| Compound | System | Method | Remark | Result |
|---|---|---|---|---|
| amorphous InGaZnO4 of low density (5.24 g/cm³) | O atom (bonded to 2 Ga and 1 Zn; 3.00 Å from the defect) at interstitial H (charge -1; as H on metal; nearest metals Ga at 1.6 Å, Ga at 2.5 Å, In at 2.7 Å, Ga at 3.2 Å and Ga at 3.8 Å) | LAK on r²SCAN geometries | such values missed their lab check; a learned potential made the glass; usually not the lowest form at this charge | oxygen-17 quadrupolar coupling C_Q 4.93 MHz |
| a-InGaZnO (In:Ga:Zn = 5:1:6) | O atom (bonded to 2 In and 2 Zn at 2.05 to 2.26 Å), non-defective cell, melt-quench realization 3 | r²SCAN with semicore states | such values missed their lab check; a learned potential made the glass | oxygen-17 quadrupolar coupling C_Q -3.52 MHz |
| a-InGaZnO (In:Ga:Zn = 1:3:6) | O atom (bonded to 1 In and 3 Zn at 1.90 to 2.15 Å), non-defective cell, melt-quench realization 4 | r²SCAN with semicore states | such values missed their lab check; a learned potential made the glass | oxygen-17 quadrupolar coupling C_Q -3.10 MHz |
| Ga2O3 in the amorphous phase | O atom (bonded to 3 Ga at 1.86 to 1.94 Å) (the higher in coupling of 2 such), non-defective cell, melt-quench realization 4 | r²SCAN with semicore states | such values missed their lab check; a learned potential made the glass | oxygen-17 quadrupolar coupling C_Q 6.55 MHz |
| a-InGaZnO (In:Ga:Zn = 4:2:3) | O atom (bonded to 3 In and 1 Ga; 2.94 Å from the defect) at an O vacancy holding two H (charge +2; as one H on metal and a hydroxyl; the missing O was bonded to 3 In; nearest metals In at 2.0 Å, In at 2.2 Å, In at 2.2 Å, Ga at 3.0 Å and Zn at 3.1 Å) | HSE06 on r²SCAN geometries | such values missed their lab check; a learned potential made the glass | oxygen-17 quadrupolar coupling C_Q 2.55 MHz |
| a-InGaZnO (In:Ga:Zn = 2:1:1) | O atom (bonded to 1 In and 2 Ga at 1.82 to 2.14 Å), non-defective cell, melt-quench realization 4 | r²SCAN with semicore states | such values missed their lab check; a learned potential made the glass | oxygen-17 quadrupolar coupling C_Q 5.78 MHz |
| a-InGaZnO (In:Ga:Zn = 4:1:1) | O atom (bonded to 3 In; 3.55 Å from the defect) at an O vacancy (charge 0; the missing O was bonded to 3 In and 1 Zn; nearest metals In at 1.9 Å, In at 2.0 Å, In at 2.4 Å, Zn at 2.7 Å and Ga at 3.6 Å) | HSE06 on r²SCAN geometries | such values missed their lab check; a learned potential made the glass; it may ionize in a larger cell; the sign means little, as η is near 1 | oxygen-17 quadrupolar coupling C_Q 5.14 MHz |
| In2O3 in the amorphous phase | O atom (bonded to 4 In; 3.23 Å from the defect) at an O vacancy holding two H (charge 0; as two H on metals; the missing O was bonded to 4 In; nearest metals In at 2.0 Å, In at 2.2 Å, In at 2.3 Å, In at 2.6 Å and In at 3.7 Å) | HSE06 on r²SCAN geometries | such values missed their lab check; a learned potential made the glass | oxygen-17 quadrupolar coupling C_Q -2.89 MHz |
| a-InGaO (In:Ga = 1:5) | O atom (bonded to 1 In and 2 Ga; 2.97 Å from the defect) at an O vacancy (charge +2; the missing O was bonded to 3 Ga; nearest metals Ga at 2.0 Å, Ga at 2.1 Å, Ga at 2.5 Å, In at 3.0 Å and Ga at 3.3 Å) | HSE06 on r²SCAN geometries | such values missed their lab check; a learned potential made the glass; the sign means little, as η is near 1 | oxygen-17 quadrupolar coupling C_Q 5.52 MHz |
| amorphous In-Ga-Zn oxide (In:Ga:Zn = 3:1:2) | O atom (bonded to 3 In and 1 Zn at 1.94 to 2.33 Å), defect-free, quenched sample 7 | r²SCAN | such values missed their lab check; a learned potential made the glass | oxygen-17 quadrupolar coupling C_Q -3.39 MHz; η_Q 0.10 |